{"compound": "Cu(NH3)3(H2O)⁺ (aq)", "system": "tetrahedral, singlet", "method": "B3LYP-D4/C-PCM with 12 explicit outer waters", "average bond distance between copper and ammine nitrogen [angstrom]": 2.071, "average Cu–O distance to the coordinated water molecules [angstrom]": 2.573, "nHB donated to outer-shell waters": 3, "number of hydrogen bonds donated to the solute by outer-shell water molecules": 1}